When the gas-phase protolysis WOCl4 + HN(CH3)2 → WO(N(CH3)2)Cl3 + HCl is calculated with transition-state theory with Eckart tunneling on PBE0-D3(BJ)//ωB97X-D3(BJ) (remark: the same calculation in ωB97M-V missed its lab check on rates), the common logarithm of the high-pressure limiting rate coefficient in cm³ molecule⁻¹ s⁻¹ at 100 °C is -18.1, the common logarithm of the high-pressure limiting rate coefficient in cm³ molecule⁻¹ s⁻¹ at 200 °C is -17.4, the common logarithm of the high-pressure limiting rate coefficient in cm³ molecule⁻¹ s⁻¹ at 300 °C is -16.9 and the common logarithm of the high-pressure limiting rate coefficient in cm³ molecule⁻¹ s⁻¹ at 400 °C is -16.4. We ran transition-state theory with Eckart tunneling on PBE0-D3(BJ)//ωB97X-D3(BJ) on the gas-phase protolysis Co(Me-amd)2 + N2H4 → Co(Me-amd)(NH2NH) + HMe-amd (HMe-amd: N,N'-dimethylacetamidine, Me-amd: N,N'-dimethylacetamidinate) (remark: the same calculation in ωB97M-V missed its lab check on rates; in ωB97M-V at 300 °C it's limited by the products' separation, so only an upper bound; a ground state's spin is unsure; overstated, as the saddle lies below the reactants) and found that its common logarithm of the high-pressure limiting rate coefficient in cm³ molecule⁻¹ s⁻¹ at 100 °C is -18.3, its common logarithm of the high-pressure limiting rate coefficient in cm³ molecule⁻¹ s⁻¹ at 200 °C is -15.9, its common logarithm of the high-pressure limiting rate coefficient in cm³ molecule⁻¹ s⁻¹ at 300 °C is -14.3 and its common logarithm of the high-pressure limiting rate coefficient in cm³ molecule⁻¹ s⁻¹ at 400 °C is -13.1.